r²SCAN-L predicts that La6HfSc2 [C2/m] (C2/m order with 33% unlike pairs) has a DOS within ~0.4 eV of EF of 1.470 states/eV per atom.
HISS gives ZrNbMo2Cr4C4 [I4mm, tetragonal] (at 7.5 GPa) a DOS within ~0.4 eV of EF of 0.413 states/eV per atom.
r²SCAN gives Sc3Hf2TaRu6 [Cmmm, orthorhombic] a DOS within ~0.4 eV of EF of 0.333 states/eV per atom, a GH of 98.74 GPa, a Young's modulus (Voigt–Reuss–Hill average) of 252.2 GPa, a Hill-averaged Poisson ratio of 0.277, an aggregate compressional wave velocity VP of 5.445 km s⁻¹ and a transverse elastic wave velocity in the polycrystal of 3.023 km s⁻¹.
TM predicts that W3VS7Te [P3m1, trigonal] (no spin) has a DOS within ~0.4 eV of EF of 0.255 states/eV per atom.
DFT-LDA gives TaNb2MoS8 [Pmm2, orthorhombic] (at 1 GPa) a DOS within ~0.4 eV of EF of 0.584 states/eV per atom.
HISS gives Ta8Co2AlGa [P422, tetragonal] (-2% biaxial strain in the (001) plane) a DOS within ~0.4 eV of EF of 0.515 states/eV per atom, a strain energy Es of 19.92 meV atom⁻¹ and a direction-averaged in-plane stress σip (positive for tension) of -10.20 GPa.
GGA-PBEsol gives Y2Zr2BiSb [Cmcm, orthorhombic] a DOS within ~0.4 eV of EF of 0.894 states/eV per atom.
GGA-PBEsol predicts that FeSn2 [Fddd, orthorhombic] (remark: doubtful: the average over energy may be far from the value at the Fermi level itself, and can even change the other way) has a DOS within ~0.4 eV of EF of 0.741 states/eV per atom.
r²SCAN+D3(BJ) gives C14H10N4S4 [C2/m, monoclinic] a DOS within ~0.4 eV of EF of 0.171 states/eV per atom.
r²SCAN gives Fe9Al2In [P-3m1] a DOS within ~0.4 eV of EF of 0.515 states/eV per atom, a spin polarization near the Fermi level of -42.74 %, a C11 of 267.8 GPa, a C12 of 110.2 GPa, a C13 of 70.80 GPa and a C33 of 311.2 GPa.
DFT-LDA predicts that Ti8CdCu3 [C2/m, monoclinic] (+2.4% uniaxial strain along [001]) has a DOS within ~0.4 eV of EF of 0.971 states/eV per atom.
r²SCAN predicts that Ruddlesden–Popper Sr3V2O7 (at 4.5 GPa) has a DOS within ~0.4 eV of EF of 0.330 states/eV per atom, a spin polarization near the Fermi level of 88.91 % and a max. atomic spin moment ms of 0.997 μ_B.
HSE06+D3(BJ) predicts that NbW3S4Se4 [P-6m2, hexagonal] (-1% biaxial strain in the (0001) plane) has a DOS within ~0.4 eV of EF of 0.167 states/eV per atom.
r²SCAN predicts that Pt2Ni9Ge [I4/mmm, tetragonal] (I4/mmm order with 56% unlike pairs) has a DOS within ~0.4 eV of EF of 0.948 states/eV per atom, a spin polarization near the Fermi level of -56.67 %, a max. atomic spin moment ms of 0.803 μ_B and an energy per atom referenced to the P4/mmm atomic arrangement of 0.401 meV atom⁻¹.
DFT-LDA predicts that La12Sn3Al [P4/mmm] (on the lattice of La12Zn3Al) has a DOS within ~0.4 eV of EF of 1.072 states/eV per atom.
GGA-PBEsol predicts that Mg6Pd8SbAs [P2/m, monoclinic] (+0.5% biaxial strain in the (001) plane) has a DOS within ~0.4 eV of EF of 0.345 states/eV per atom, a strain energy Es of 0.533 meV atom⁻¹ and a direction-averaged in-plane stress σip (positive for tension) of 1.086 GPa.